At the DFT-r2SCAN level, Zr3Ti5N8 (F222) shows a density of states within about 0.4 eV of the Fermi level of 0.422 states/eV per atom. At the r2SCAN+D3(BJ) level, a 2D form of IrSnSe₄ (iridium tin selenide) (C2/m, monoclinic) (N = 2 layers) shows a mean distance to the nearest neighbour of 2.509 Å, a height between the outermost atoms of 8.608 Å and a mean spacing of the layers of 5.630 Å. According to SCAN+rVV10, Ca_{Mg}× in Ca-Mg compound Ca₄Mg₃ (R3̄, rhombohedral) (28-site supercell) has a density of states within about 0.4 eV of the Fermi level of 0.874 states/eV per atom. At the SevenNet-0 (machine-learned potential) level, BaSeAsPO8 (Cm) shows a highest zone-centre vibration of the computed cell of 1056 cm⁻¹. At the MACE-MPA-0 (machine-learned potential) level, YAlCO (P6₃mc, hexagonal) shows a volume of 13.6 Å³ per atom. At the r2SCAN+D3(BJ) level, YInSe3 (Cm) shows a volume of 28.7 Å³ per atom. According to BEEF-vdW, the (110) surface of RhCo (P4mm) (7.4 Å film) has a work function of 5.06 eV. According to DFT (LDA), the (11-20) surface of CaSn2 (R-3m) (8.8 Å film) has a density of states within about 0.2 eV of the Fermi level of 0.649 states/eV per atom. At the rev-vdW-DF2 level, Sb_{P} in Pt₅NiP (platinum nickel phosphide) (P4/mmm, tetragonal) (1 in every 4 substituted) (remark: not the ground state; doubtful) shows a density of states within about 0.4 eV of the Fermi level of 1.143 states/eV per atom. According to DFT-PBEsol, BaSn₂Te₃ (barium tin telluride) (Pmc2₁, orthorhombic) has a lowest optical phonon at the zone centre (negative if imaginary) of 29.07 cm⁻¹. At the DFT-r2SCAN level, the (0001) surface of FeCo4 (R-3m) (4.0 Å film) shows a density of states within about 0.2 eV of the Fermi level of 0.817 states/eV per atom, a spin polarisation near the Fermi level of -63.16 % and a largest spin moment on one atom of 3.003 μB. According to HLE16, the (110) surface of Al2PAs (I-42d) (7.9 Å film) has an electron affinity of 4.77 eV.